Computed values

compound & space group & system & theory & remark & result \\
\hline
Gd,Ge-codoped polar orthorhombic (Pca2_1) Hf0.5Zr0.5O2 with Gd on 6.25% and Ge on 3.12% of the cation sites and compensating vacancies on 1.56% of the O sites & - & stress-free, one quasi-random Zr15Hf14Gd2GeO63 cell, single domain, axis 1 the long one and 3 along the polarization as counted from fluorite & DFT-r2SCAN & not checked against measurements; functionals disagree widely & stress-form piezoelectric constant (e33) -0.90 C/m2 \\
hexagonal V2AlC (vanadium aluminum carbide) & P63/mmc & MAX-phase structure, in tension along [10-10], other stresses relaxed & DFT-r2SCAN & - & effective elastic modulus of the slowest sound wave at tensile strain ε = 22.5% 13.6 GPa \\